DFT results

formula  symmetry  system  theory  result  measured
MgPdCuGe  F-43m  -  PBEsol  min. optical phonon freq. at Γ (imag. as negative) 95.05 cm^-1  -
CaMgGa2Al  I-4m2  -  PBEsol  basal-plane ρλ 16.49 10⁻¹⁶ Ω m²; ρλ figure of merit for c-axis transport 32.65 10⁻¹⁶ Ω m²; VRH Poisson's ratio 0.198; longitudinal sound velocity vl (polycrystalline) 5.527 km/s; S-wave velocity of the polycrystalline material 3.392 km/s; Debye temperature derived from elastic moduli 406.8 K  -
La3ScS  Pm-3m  -  PBEsol  mean atomic volume 32.9 Å³/atom  -
Na2PdC2  P-3m1  uniaxial strain ∥ [0001]: -2.4%  HSE06  average lateral strain 0.511 %  -
BaSrSn  F-43m  -  LDA  VRH Poisson's ratio 0.303; longitudinal sound velocity vl (polycrystalline) 3.088 km/s; S-wave velocity of the polycrystalline material 1.643 km/s; Debye temperature derived from elastic moduli 156.0 K; directionally averaged hole effective mass (harmonic mean) 0.472 m_e  -
CdIn4Sb4S  R3m  -  BLYP  theoretical E_gap 0.00 eV  -
ScCu2GaO4  P-3m1  -  PET-OMat-S (machine-learned potential)  second-order elastic constant C44 18.29 GPa; VRH Poisson's ratio 0.360; longitudinal sound velocity vl (polycrystalline) 6.162 km/s; S-wave velocity of the polycrystalline material 2.881 km/s; Debye temperature derived from elastic moduli 418.8 K  -
ordered Mo0.5W0.5SiC2  P3m1  -  HSE06  ΔHf 0.23 eV per atom  -
Ba2Ag2AsBi  P-6m2  -  PBEsol  second-order elastic constant C33 52.75 GPa; second-order elastic constant C44 25.15 GPa; VRH Poisson's ratio 0.252; longitudinal sound velocity vl (polycrystalline) 3.325 km/s; S-wave velocity of the polycrystalline material 1.914 km/s; Debye temperature derived from elastic moduli 205.0 K  -
HfCuAl  Immm  -  PBEsol  min. optical phonon freq. at Γ (imag. as negative) -58.23 cm^-1  -
NaGaPbO4  I-4  -  r²SCAN  electron effective mass m* 0.44 m_e  -
PdNi4AlP  P4/mmm  -  rVV10  mean atomic volume 12.5 Å³/atom  -
Cu3Ni3Sn2  Fmmm  (100)-plane biaxial strain: +1.5%  PBEsol  min. optical phonon freq. at Γ (imag. as negative) 46.58 cm^-1  -
Pb2O3  P21/c  +3% uniaxial strain along [100], other dimensions held  PBEsol  E_strained − E_unstrained 5.674 meV per atom; uniaxial stress σ (positive in tension) 3.778 GPa  -
CuMgZnAlTe4  I-4  -  EV93  directionally averaged hole effective mass (harmonic mean) 0.438 m_e  -
In3Ga3SbAs5  Pmm2  -  mTASK  theoretical E_gap 0.46 eV  -
Mg2EuAs2  P-3m1  -1.5% biaxial strain in the (0001) plane, other dimensions held  r²SCAN  N(E) within ~0.2 eV of EF 0.746 states/eV per atom; degree of spin polarisation around EF 99.88 %; largest atomic spin magnetic moment 6.901 μ_B; E_strained − E_unstrained 5.041 meV per atom; direction-averaged in-plane stress σip (positive for tension) -2.264 GPa  -
Na2TaBiO6  R3  -  r²SCAN  min. optical phonon freq. at Γ (imag. as negative) 61.41 cm^-1; direction-averaged optical dielectric constant 5.098; n∞ (orientational average) 2.258; extraordinary minus ordinary refractive index 0.027  -
Zn3AlO4  I-42m  -  PBEsol  N(E) within ~0.2 eV of EF 0.103 states/eV per atom  -
ordered Ca0.5Sr1.5Zn  P4mm  with the lattice vectors of BaSr3Zn2  optB88-vdW  theoretical E_gap 0.00 eV  -
Au2CdSiSe4  I-42m  -  HSEsol  electron effective mass m* 0.05 m_e  -
ScZrRuCo  P4mm  -  r²SCAN  N(E) within ~0.2 eV of EF 0.407 states/eV per atom; average electron speed at the Fermi level 3.441 10⁵ m/s  -
K2AuH  R-3m  -  MS1  mean atomic volume 30.9 Å³/atom  -
silicon carbide  P3m1  (11-20)-plane biaxial strain: +3%  G0W0+BSE  refractive index at λ = 589 nm from the Bethe–Salpeter equation 2.696  unstrained SiC (moissanite, P63mc): refractive index = 2.69 (single crystal)